Calculated properties

crystal  space group  theory  result
AuCuIn2Se2Te2  C2  r²SCAN  average distance from the Au site to its 4 nearest neighbors 2.680 Å
NbWS3Se  P3m1  rVV10  stiffness matrix element C33 60.87 GPa; stiffness matrix element C44 8.01 GPa; isotropic Poisson ratio (VRH) 0.286